Computed values

## Rb3TeSe2 (P-62m)
r2SCAN+rVV10 results
formation energy: -1.06 eV per atom

## Cu2BeSiS4 (I-42m)
HSE06 results
complexity factor of the electrons in HSE06: 3
electron mass in HSE06, in the lightest direction: 0.41 mₑ
electron mass in HSE06, in the heaviest direction: 3.34 mₑ
least vertical distance from the electrons' band to the next, near its edge, in HSE06: 0.05 eV
assured complexity factor of the electrons in HSE06: 2.1
assured density-of-states mass of the electrons in HSE06: 0.85 mₑ